{"formula": "Ti₄TaMn", "sg": "C2/m", "case": "(0 1 0)-oriented surface, 4.4 Å film", "xc": "r2SCAN meta-GGA", "nearest-neighbor distance averaged over all atoms [Å]": 2.410, "slab thickness between the outermost nuclei [Å]": 2.327, "shortest interatomic distance [Å]": 2.297}
{"formula": "HgAs₂", "sg": "P-3m1", "case": "(11-20)-oriented surface, 11.1 Å film", "xc": "DFT (PBEsol)", "nearest-neighbor distance averaged over all atoms [Å]": 2.611, "slab thickness between the outermost nuclei [Å]": 9.522, "shortest interatomic distance [Å]": 2.468}
{"formula": "ScCuOS", "sg": "P4/nmm", "case": "(101) surface, 16.5 Å film", "xc": "DFT (PBEsol)", "nearest-neighbor distance averaged over all atoms [Å]": 2.122, "slab thickness between the outermost nuclei [Å]": 17.37, "shortest interatomic distance [Å]": 1.977}
{"formula": "NiBiO₄", "sg": "I4₁md", "case": "(1 1 0)-oriented surface, 7.1 Å film", "xc": "r2SCAN meta-GGA", "nearest-neighbor distance averaged over all atoms [Å]": 1.907, "slab thickness between the outermost nuclei [Å]": 6.648, "shortest interatomic distance [Å]": 1.821}
{"formula": "ScRu₄Sn₃", "sg": "I4/mmm", "case": "(1 0 0)-oriented surface, 9.0 Å film", "xc": "r2SCAN meta-GGA", "nearest-neighbor distance averaged over all atoms [Å]": 2.682, "slab thickness between the outermost nuclei [Å]": 7.170, "shortest interatomic distance [Å]": 2.605}
{"formula": "InAlPAs", "sg": "Pmn21", "case": "(100) surface, 6.1 Å film", "xc": "r2SCAN meta-GGA", "nearest-neighbor distance averaged over all atoms [Å]": 2.408, "slab thickness between the outermost nuclei [Å]": 4.567, "shortest interatomic distance [Å]": 2.308}
{"formula": "Ba₂PdCuP₂", "sg": "P-6m2", "case": "(11-20)-oriented surface, 4.2 Å film", "xc": "r2SCAN meta-GGA", "nearest-neighbor distance averaged over all atoms [Å]": 2.511, "slab thickness between the outermost nuclei [Å]": 2.401, "shortest interatomic distance [Å]": 2.175}
{"formula": "Pd2Au8Ag", "sg": "C2/m", "case": "(100) surface, 14.0 Å film", "xc": "r2SCAN meta-GGA", "nearest-neighbor distance averaged over all atoms [Å]": 2.791, "slab thickness between the outermost nuclei [Å]": 12.97, "shortest interatomic distance [Å]": 2.668}
{"formula": "Sr₂BiI", "case": "(11-20) surface slab, about 10 Å thick (on the ordered crystal's own axes), with Sb for the outermost Bi", "xc": "DFT (PBEsol)", "nearest-neighbor distance averaged over all atoms [Å]": 3.225, "distance between the outermost atomic planes [Å]": 7.562, "nearest-neighbour distance from a substitution site to the rest of the slab [Å]": 3.167}
{"formula": "cupric molybdate-III", "sg": "P-1", "case": "(0 0 1)-oriented surface, 17.4 Å film", "xc": "HSE06 hybrid DFT", "remark": "not the ground state", "nearest-neighbor distance averaged over all atoms [Å]": 1.825, "slab thickness between the outermost nuclei [Å]": 15.88, "shortest interatomic distance [Å]": 1.732}
{"formula": "Ta₂Co₃Sn", "case": "(10-10) surface slab, about 13 Å thick (on the ordered crystal's own axes), with Ir for the outermost Co", "xc": "DFT (PBEsol)", "nearest-neighbor distance averaged over all atoms [Å]": 2.445, "distance between the outermost atomic planes [Å]": 11.96, "nearest-neighbour distance from a substitution site to the rest of the slab [Å]": 2.565}
{"formula": "PdNi₂Sn₄", "sg": "C2/m", "case": "(0 0 1)-oriented surface, 10.1 Å film", "xc": "r2SCAN meta-GGA", "nearest-neighbor distance averaged over all atoms [Å]": 2.582, "slab thickness between the outermost nuclei [Å]": 8.471, "shortest interatomic distance [Å]": 2.467}